Ru(Me-amd)2(CO)2 adsorbed on Ru(10-15) precovered with 5.9 NH per nm², 1.69 nm² cell, Me-amd: N,N'-dimethylacetamidinate by rev-vdW-DF2 (remark: the layer rearranges into a higher form than its reference, and a lower one may exist; the search may have missed a lower arrangement of the layer) → d_min(Ru_ads-Ru_surf) 3.01 Å, d(N_ads–Ru_surf), shortest 2.07 Å, d(C_ads–Ru_surf), shortest 2.03 Å, d(O_ads–Ru_surf), shortest 2.21 Å, maximum Ru–N bond distance in the adsorbate 2.30 Å, maximum C–N bond distance in the adsorbate 1.47 Å